First-principles data

Task: estimate the r2SCAN+U+rVV10 shifted to the HSE06 gap result for KAg2VCl6 (R3).
Answer: ordinary-ray index of refraction at a wavelength of 589 nm 1.98 and refractive index at 589 nm for light polarized along c 1.91

Q: What does r2SCAN shifted to the HSE06 gap give for In2GaAlS6 (C2/c)?
A: The 589 nm refractive index for polarization 21° off the c-axis is 2.52, the refractive index at 589 nm for light polarized at 52° to a is 2.56 and the refractive index at 589 nm for light polarized along b is 2.57.

Task: estimate the r2SCAN+rVV10 shifted to the HSE06 gap result for BiInTe (Pnma).
Answer: RI at 589 nm (along a) 5.26, refractive index at 589 nm for light polarized along b 5.51 and refractive index at 589 nm for light polarized along c 4.26

Task: estimate the r2SCAN+rVV10 shifted to the HSE06 gap result for SrAuScTe3 (P2_1/m).
Answer: refractive index at 589 nm for light polarized along b 3.77, 589 nm refractive index for polarization 22° off the c-axis 3.88 and refractive index at 589 nm for light polarized at 36° to a 4.04